With r2SCAN+rVV10, we obtain for Sr$_2$ZnP$_2$ in #72 a volume of 25 Å^3/atom.
Calculations on La$_3$ZnGa in #63 with DFT (r2SCAN) yield a volume of 29 Å^3/atom.
Calculations on MgMnV2O6 in Cm with r2SCAN+U yield a volume of 14 Å^3/atom.
Calculations on Ca9In4H in I4/m with DFT (r2SCAN) yield a volume of 30 Å^3/atom.